First-principles data

| Compound | System | Theory | Remark | Result |
|---|---|---|---|---|
| dissociation of Ta(NH)Br4* into Ta(NH)Br3* and Br* on N-terminated ε-TaN(10-11) | - | RPBE//rev-vdW-DF2 | this method puts whole depositions too far uphill | reaction energy (each species adsorbed separately) -1.00 eV |
| surface reaction BBB_ads → B2_ads + B_ads on single-crystal Ir(111) | - | optB88-vdW//rev-vdW-DF2 | not checked against measurements | reaction energy (each species adsorbed separately) -0.14 eV |
| adsorbate-free W(110) | reaction TaCl5 → TaCl4* + Cl* (dissociative adsorption), A = 1.13 nm² per surface cell | rev-vdW-DF2//r²SCAN+rVV10 | not checked against measurements | reaction energy (from the separated reactants to the product) -4.47 eV; reaction energy (from the separated reactants to the product, at the best site found) -4.97 eV |
| clean molybdenum (110) surface | reaction MoO2Cl2 → MoO2Cl* + Cl* at a full inhibitor layer of ethanol (bound by EtOH → C2H5O* + ½ H2; 5.9 per nm²), A = 1.54 nm² per cell | rev-vdW-DF2//r²SCAN+rVV10 | not checked against measurements; the inhibitors move aside, over an unknown barrier | reaction energy (from the separated reactants to the adsorbed products) -2.59 eV |